Calculated properties

DFT (r2SCAN) predicts that Rh4Ni2AlIn5 in I4/mmm has a minimum optical phonon frequency ω_min at the Γ point (imaginary modes negative) of 79.61 1/cm. DFT (r2SCAN) predicts that SnGeS4 in I-4, no. 82 has a minimum optical phonon frequency ω_min at the Γ point (imaginary modes negative) of 86.79 1/cm.